Computed values

Within DFT-r2SCAN, an In atom (neighbours O at 2.03, 2.07, 2.17, 2.18 and 2.23 Å; nearest metal Ga at 2.94 Å; 2.26 Å from the defect) at an O vacancy (charge +1; the missing O was bonded to 3 In and 1 Ga; nearest metals Ga at 1.8 Å, In at 2.3 Å, In at 2.5 Å, In at 2.7 Å and Ga at 3.3 Å) in amorphous InGaZnO4 with a low mass density of 5.53 g cm⁻³ (remark: not checked against measurements; a learned potential made the glass; this method's Ga and In couplings were 30 to 70% too small in two measured radicals; the isotropic part lacks core polarization; this form is never the stable one in HSE06) is found to have an A_iso(¹¹⁵In) of -12.6 MHz, a weakest principal hyperfine coupling to the indium-115 nucleus of 2.6 MHz, a middle eigenvalue of the In-115 hyperfine matrix (ordered by magnitude) of -19.5 MHz and a largest-magnitude eigenvalue of the In-115 hyperfine matrix of -21.0 MHz.